DFT results

Calculations on triclinic Sr4SnN4 (P-1, triclinic) with r²SCAN+rVV10 yield an enthalpy of formation of -0.8 eV atom⁻¹.
Calculations on antipovite (Cu5O2(PO4)2) with r²SCAN+U yield an enthalpy of formation of -1.5 eV atom⁻¹.
Calculations on orthorhombic Pr5Eu (Cmmm, orthorhombic) with r²SCAN yield an enthalpy of formation of 0.0 eV atom⁻¹.
With r²SCAN, we obtain for orthorhombic La2Ir3Sn5 (Ibam, orthorhombic) an enthalpy of formation of -0.7 eV atom⁻¹.